{"formula": "Ta₂WS₆", "sg": "C2/m, No. 12", "xc": "r2SCAN+rVV10", "colour CIELAB (L*)": 71, "colour CIELAB (a*)": -2, "colour CIELAB (b*)": 0.00, "colour CIELAB (C*)": 2}
{"formula": "VNi5Zn2", "sg": "I4/mmm", "xc": "r2SCAN", "colour CIELAB (L*)": 87, "colour CIELAB (a*)": -2, "colour CIELAB (b*)": 1, "colour CIELAB (C*)": 2}
{"formula": "ScNiP", "sg": "Pnma, No. 62", "xc": "r2SCAN", "colour CIELAB (L*)": 75, "colour CIELAB (a*)": 2, "colour CIELAB (b*)": 3, "colour CIELAB (C*)": 3}
{"formula": "Yb₃TlN", "sg": "Pm3̄m, No. 221", "xc": "r2SCAN", "colour CIELAB (L*)": 65, "colour CIELAB (a*)": 2, "colour CIELAB (b*)": -5, "colour CIELAB (C*)": 5}
{"formula": "SrAlGe", "sg": "P-6m2", "xc": "r2SCAN", "colour CIELAB (L*)": 69, "colour CIELAB (a*)": -8, "colour CIELAB (b*)": -1, "colour CIELAB (C*)": 8}
{"formula": "WMo₃Te₂S₆", "sg": "P6̄m2, No. 187", "xc": "r2SCAN+rVV10", "colour CIELAB (L*)": 70, "colour CIELAB (a*)": 1, "colour CIELAB (b*)": -6, "colour CIELAB (C*)": 6}
{"formula": "Sr2Ag3InSn4", "sg": "P-4m2", "xc": "r2SCAN", "colour CIELAB (L*)": 78, "colour CIELAB (a*)": -3, "colour CIELAB (b*)": 0.00, "colour CIELAB (C*)": 3}
{"formula": "La₂IrCuSn₄", "sg": "Amm2, No. 38", "xc": "r2SCAN", "colour CIELAB (L*)": 75, "colour CIELAB (a*)": 3, "colour CIELAB (b*)": 1, "colour CIELAB (C*)": 3}
{"formula": "Sc₆P₂Te₃S", "sg": "C2/m, No. 12", "xc": "r2SCAN", "colour CIELAB (L*)": 63, "colour CIELAB (a*)": 6, "colour CIELAB (b*)": 5, "colour CIELAB (C*)": 7}
{"formula": "CaMg₂Cu", "sg": "Cmcm, No. 63", "xc": "r2SCAN", "colour CIELAB (L*)": 86, "colour CIELAB (a*)": -3, "colour CIELAB (b*)": -6, "colour CIELAB (C*)": 6}
{"formula": "YNi₂GeP", "sg": "I4mm, No. 107", "xc": "r2SCAN", "colour CIELAB (L*)": 73, "colour CIELAB (a*)": -2, "colour CIELAB (b*)": 6, "colour CIELAB (C*)": 6}
{"formula": "ZrBi4", "sg": "I-42m", "xc": "r2SCAN+rVV10", "colour CIELAB (L*)": 81, "colour CIELAB (a*)": 2, "colour CIELAB (b*)": 1, "colour CIELAB (C*)": 2}
{"formula": "Dy2Pd2Pb", "sg": "P4/mbm", "xc": "r2SCAN", "colour CIELAB (L*)": 76, "colour CIELAB (a*)": 2, "colour CIELAB (b*)": -2, "colour CIELAB (C*)": 3}
{"formula": "Y₄P₃S", "sg": "I4/mmm, No. 139", "xc": "r2SCAN", "colour CIELAB (L*)": 61, "colour CIELAB (a*)": -2, "colour CIELAB (b*)": -3, "colour CIELAB (C*)": 4}
{"formula": "RbAu₄In₂", "sg": "I4/mcm, No. 140", "xc": "r2SCAN", "colour CIELAB (L*)": 79, "colour CIELAB (a*)": -1, "colour CIELAB (b*)": 2, "colour CIELAB (C*)": 2}
{"formula": "Zr₆As₂O", "sg": "C2/m, No. 12", "xc": "r2SCAN", "colour CIELAB (L*)": 78, "colour CIELAB (a*)": -2, "colour CIELAB (b*)": 2, "colour CIELAB (C*)": 3}
{"formula": "Ag₈Si", "sg": "I4/mmm, No. 139", "xc": "r2SCAN", "colour CIELAB (L*)": 91, "colour CIELAB (a*)": 0.00, "colour CIELAB (b*)": 7, "colour CIELAB (C*)": 7}
{"formula": "Mg2Pd4Zn3", "sg": "C2/m", "xc": "r2SCAN", "colour CIELAB (L*)": 86, "colour CIELAB (a*)": 0.00, "colour CIELAB (b*)": 15, "colour CIELAB (C*)": 15}
{"formula": "SrNi₄Ge₆", "sg": "I4̄2m, No. 121", "xc": "r2SCAN", "colour CIELAB (L*)": 80, "colour CIELAB (a*)": 0.00, "colour CIELAB (b*)": 0.00, "colour CIELAB (C*)": 1}
{"formula": "SrIr2Ga5", "sg": "Immm", "xc": "r2SCAN", "colour CIELAB (L*)": 79, "colour CIELAB (a*)": -1, "colour CIELAB (b*)": -1, "colour CIELAB (C*)": 1}
{"formula": "Ti₅Fe₃", "sg": "P4/mmm, No. 123", "xc": "r2SCAN", "colour CIELAB (L*)": 81, "colour CIELAB (a*)": 1, "colour CIELAB (b*)": 1, "colour CIELAB (C*)": 1}
{"formula": "YMg₈Cu₄", "sg": "I4/mmm, No. 139", "xc": "r2SCAN", "colour CIELAB (L*)": 84, "colour CIELAB (a*)": -1, "colour CIELAB (b*)": 1, "colour CIELAB (C*)": 1}
{"formula": "La₂Pd₉Al₁₆", "sg": "Immm, No. 71", "xc": "r2SCAN", "colour CIELAB (L*)": 78, "colour CIELAB (a*)": 2, "colour CIELAB (b*)": 4, "colour CIELAB (C*)": 4}
{"formula": "Ta₂Cr₃Cu", "sg": "P6₃/mmc, No. 194", "xc": "r2SCAN", "colour CIELAB (L*)": 82, "colour CIELAB (a*)": 0.00, "colour CIELAB (b*)": 3, "colour CIELAB (C*)": 3}